Computed values

C₁₀H₁₀F₆O (space group P1̄, no. 2) was studied in r2SCAN+rVV10, where its Vzz at the O nucleus equals -17.3 ×10²¹ V/m², its η of the EFG at O equals 0.30, its magnitude of the O quadrupole coupling constant equals 10.7 MHz and its highest NQR transition frequency for O equals 3.16 MHz.
Within r2SCAN, NaCu2(SeO4)2(OH)2 (space group C2/m) is found to have a Vzz at the Na nucleus of 0.50 ×10²¹ V/m², a η of the EFG at Na of 0.94, a magnitude of the Na quadrupole coupling constant of 1.27 MHz, a highest NQR transition frequency for Na of 0.721 MHz, a Vzz at the Cu nucleus of -17.8 ×10²¹ V/m² and a η of the EFG at Cu of 0.08.
NiPd₃ (space group Pm3̄m, no. 221) was studied in r2SCAN, where its Vzz at the Ni nucleus equals 0.00 ×10²¹ V/m², its Vzz at the Pd nucleus equals -0.96 ×10²¹ V/m², its η of the EFG at Pd equals 0.00, its magnitude of the Pd quadrupole coupling constant equals 15.3 MHz and its highest NQR transition frequency for Pd equals 4.60 MHz.
Within r2SCAN+rVV10, CsRbNa₂I₄ (space group P2/m, no. 10) is found to have a Vzz at the Cs nucleus of -5.37 ×10²¹ V/m², a η of the EFG at Cs of 0.26, a magnitude of the Cs quadrupole coupling constant of 0.445 MHz, a highest NQR transition frequency for Cs of 0.095 MHz, a Vzz at the Rb nucleus of -2.63 ×10²¹ V/m² and a η of the EFG at Rb of 0.19.
RbAgTe (space group Pmma, no. 51) was studied in r2SCAN+rVV10, where its Vzz at the Rb nucleus equals 3.65 ×10²¹ V/m², its η of the EFG at Rb equals 0.21, its magnitude of the Rb quadrupole coupling constant equals 11.8 MHz, its highest NQR transition frequency for Rb equals 5.93 MHz, its Vzz at the Ag nucleus equals -18.7 ×10²¹ V/m² and its η of the EFG at Ag equals 0.18.
Within r2SCAN, Ta₂NbFe₃ (space group P4/mmm, no. 123) is found to have a Vzz at the Ta nucleus of 0.68 ×10²¹ V/m², a η of the EFG at Ta of 0.00, a magnitude of the Ta quadrupole coupling constant of 52.0 MHz, a highest NQR transition frequency for Ta of 11.1 MHz, a Vzz at the Nb nucleus of -0.49 ×10²¹ V/m² and a η of the EFG at Nb of 0.00.
Zr₂RhGa₃ (space group Cm, no. 8) was studied in r2SCAN, where its Vzz at the Rh nucleus equals 5.04 ×10²¹ V/m² and its η of the EFG at Rh equals 0.76.
La₃AgSi₂ (space group Pnma, no. 62) was studied in r2SCAN, where its Vzz at the Ag nucleus equals 17.4 ×10²¹ V/m² and its η of the EFG at Ag equals 0.11.